When a Be7Zn2HgTe10(10-1) slab in No. 5 is calculated with r²SCAN+rVV10, the surface energy is 0.48 J m-2. When the (011) surface of MgSiAs2 in C222 is calculated with r²SCAN, the surface energy is 0.71 J m-2. We ran r²SCAN on an AlFe2Ge2(001) slab in No. 116 and found that its surface energy is 1.12 J m-2. When the (111) surface of BiIn2Te4 in I4/m is calculated with r²SCAN+rVV10, the surface energy is 0.34 J m-2. We ran r²SCAN on a cubic perovskite NbSrO3(100) slab and found that its surface energy is 1.31 J m-2. We ran r²SCAN+rVV10 on a Cs2Te2S(100) slab in No. 4 and found that its surface energy is 0.26 J m-2. We ran r²SCAN on a half-Heusler NiTiGe(100) slab in No. 216 (no spin) and found that its surface energy is 2.37 J m-2. We ran GGA-PBEsol on a RhTi5Sb3(10-10) slab in No. 193 and found that its surface energy is 1.18 J m-2.